Si(CH3)(CHCH2)* → SiCHCH2* + CH3* on the Al/Cu-terminated η2-CuAl(001) surface, indexed with b < c < a by harmonic transition-state theory on rev-vdW-DF2 (remark: this method missed its lab check on barriers) → log10 of the forward rate constant in s⁻¹ at 200 °C 2.5, log10 of the forward rate constant in s⁻¹ at 300 °C 4.3, log10 of the forward rate constant in s⁻¹ at 400 °C 5.6, log10 of the backward rate constant in site⁻¹ s⁻¹ at 300 °C and unit coverages 5.7
cleavage reaction N2H4(a) → 2 NH2(a) on the C2H5-covered Ru(0001) facet (5.9 C2H5 per square nanometre), 1.02 nm² of surface per periodic cell by harmonic transition-state theory on rev-vdW-DF2 (remark: this method missed its lab check on clean surfaces' barriers) → log10 of the forward rate constant in s⁻¹ at 200 °C 10.6, log10 of the forward rate constant in s⁻¹ at 300 °C 11.1, log10 of the forward rate constant in s⁻¹ at 400 °C 11.4, log10 of the backward rate constant in site⁻¹ s⁻¹ at 300 °C and unit coverages -2.5
reaction Hf(N(CH3)2)3(Cp)* → Hf(cyclo[CCHCHCHCH])(N(CH3)2)3* + H* on Hf/N-terminated HfN(100) by harmonic transition-state theory on rev-vdW-DF2 (remark: this method missed its lab check on barriers) → log10 of the forward rate constant in s⁻¹ at 200 °C 6.7, log10 of the forward rate constant in s⁻¹ at 300 °C 7.8, log10 of the forward rate constant in s⁻¹ at 400 °C 8.6, log10 of the reactive sticking coefficient at 300 °C 0.0
elementary step Al(CH3)F2* + * → AlF2* + CH3* on Al-terminated Ni2Al3(10-11) by harmonic transition-state theory on RPBE//rev-vdW-DF2 → log10 of the forward rate constant in s⁻¹ at 200 °C 2.7, log10 of the forward rate constant in s⁻¹ at 300 °C 4.4, log10 of the forward rate constant in s⁻¹ at 400 °C 5.6, log10 of the backward rate constant in site⁻¹ s⁻¹ at 300 °C and unit coverages 6.5, log10 of the reactive sticking coefficient at 300 °C 0.0
the reaction Ni(CH2CHCH2)2* → Ni(CH2CHCH2)(CH2CHCH)* + H* on Al/Ni-terminated NiAl(110) precovered with 10.7 H per nm², 0.94 nm² cell by harmonic transition-state theory on rev-vdW-DF2 (remark: this method missed its lab check on clean surfaces' barriers; the layer rearranges into a higher form than its reference, and a lower one may exist; may be too fast, as any rise to the separated fragments isn't counted) → log10 of the forward rate constant in s⁻¹ at 200 °C 0.1, log10 of the forward rate constant in s⁻¹ at 300 °C 2.3, log10 of the forward rate constant in s⁻¹ at 400 °C 3.9, log10 of the probability of reaction per impinging gas molecule at 300 °C, provided the layer does not block it -9.1
the reaction RhO(Cp)* → RhO* + (Cp)* on Rh(100) by harmonic transition-state theory on rev-vdW-DF2 (remark: this method missed its lab check on barriers; a bond is so stretched that an adsorbate may be little more than its pieces) → log10 of the forward rate constant in s⁻¹ at 200 °C 5.4, log10 of the forward rate constant in s⁻¹ at 300 °C 6.6, log10 of the forward rate constant in s⁻¹ at 400 °C 7.5
bond scission in adsorbed SiI3 yielding SiI2* + I* on the Si/Ti-terminated (131) plane of the C54 polymorph of TiSi2 (Miller indices for a < b < c) by harmonic transition-state theory on optB88-vdW//rev-vdW-DF2 (remark: the same calculation in rev-vdW-DF2 missed its lab check on barriers) → log10 of the forward rate constant in s⁻¹ at 200 °C 12.3, log10 of the forward rate constant in s⁻¹ at 300 °C 12.3, log10 of the forward rate constant in s⁻¹ at 400 °C 12.3, log10 of the backward rate constant in site⁻¹ s⁻¹ at 300 °C and unit coverages 8.6
H loss from SiH4* to give SiH3* and H* on the Si-terminated (111) facet of NiSi2 already carrying 9.5 Cl adatoms per nm², 1.15 nm² of surface per periodic cell by harmonic transition-state theory on r2SCAN+rVV10//rev-vdW-DF2 (remark: the same calculation in rev-vdW-DF2 missed its lab check on clean surfaces' barriers; the surface itself rearranges; the layer rearranges into a higher form than its reference, and a lower one may exist) → log10 of the forward rate constant in s⁻¹ at 200 °C -6.0, log10 of the forward rate constant in s⁻¹ at 300 °C -3.2, log10 of the forward rate constant in s⁻¹ at 400 °C -1.2, log10 of the backward rate constant in site⁻¹ s⁻¹ at 300 °C and unit coverages 4.0, log10 of the probability of reaction per impinging gas molecule at 300 °C, provided the layer does not block it -15.0
AlH(CH3)2* dissociation to AlH(CH3)* and CH3* on the Al-terminated RuAl(100) surface at a precoverage of 22.3 Ru nm⁻², 1.07 nm² of surface per periodic cell by harmonic transition-state theory on rev-vdW-DF2 (remark: this method missed its lab check on clean surfaces' barriers; a bond is so stretched that an adsorbate may be little more than its pieces; the program warned about an electronic state; an adsorbed state may be short-lived; it may split as it lands; the layer has a lower arrangement that the search missed; the layer is metastable; further bonds break past the saddle) → log10 of the forward rate constant in s⁻¹ at 200 °C 12.4, log10 of the forward rate constant in s⁻¹ at 300 °C 12.5, log10 of the forward rate constant in s⁻¹ at 400 °C 12.6
the reaction SiCl4* → SiCl3* + Cl* on Si-terminated IrSi(011) (axes b < a < c) precovered with 7.6 Si per nm², 1.57 nm² cell by harmonic transition-state theory on rev-vdW-DF2 (remark: this method missed its lab check on clean surfaces' barriers; the saddle is mainly another motion than the bond's breaking; may be too fast, as any rise to the separated fragments isn't counted) → log10 of the forward rate constant in s⁻¹ at 200 °C 8.1, log10 of the forward rate constant in s⁻¹ at 300 °C 8.8, log10 of the forward rate constant in s⁻¹ at 400 °C 9.3, log10 of the reactive sticking coefficient at 300 °C -3.6
MoO2Cl2* dissociation to MoO2Cl* + Cl* on CH3/Mo(321) with 7.2 CH3 species/nm², 1.11 nm² of surface per periodic cell by harmonic transition-state theory on RPBE//rev-vdW-DF2 (remark: the layer rearranges into a higher form than its reference, and a lower one may exist; the barrier may be too high, as the path starts above the reactants' lowest state; the search may have missed a lower arrangement of the layer; no saddle was found on the path; may be too fast, as any rise to the separated fragments isn't counted) → log10 of the forward rate constant in s⁻¹ at 200 °C 7.0, log10 of the forward rate constant in s⁻¹ at 300 °C 8.2, log10 of the forward rate constant in s⁻¹ at 400 °C 9.1
the reaction CH3NH2* → CH2NH2* + H* on Si-terminated Mo5Si3(110) by harmonic transition-state theory on RPBE//rev-vdW-DF2 → log10 of the forward rate constant in s⁻¹ at 200 °C 1.7, log10 of the forward rate constant in s⁻¹ at 300 °C 3.5, log10 of the forward rate constant in s⁻¹ at 400 °C 4.8, log10 of the backward rate constant in site⁻¹ s⁻¹ at 300 °C and unit coverages 3.1, log10 of the reactive sticking coefficient at 300 °C -10.3